First-principles data

Formula & Symmetry & Theory & Calculated E$_{g}$ [eV] \\
\hline
Hg$_{2}$AsCl$_{2}$ & C2/m & HSE & 2.26 \\